{"compound": "diamond cubic Si", "system": "Au substitutional complexed with interstitial vanadium, charge -1, spin 3/2, about C3v symmetry, nucleus: Au with 4 Si at 2.31 to 2.46 Å and 1 V at 2.61 Å, part of the defect, 2.61 Å from the atom with the most spin", "method": "PBEsol on HSE06 geometries", "remark": "transition-metal guests' couplings missed their lab check; sensitive to the k-mesh", "isotropic ¹⁹⁷Au hyperfine coupling a [MHz]": 23.9, "axial ¹⁹⁷Au hyperfine coupling b (A∥ = a + 2b) [MHz]": 0.82}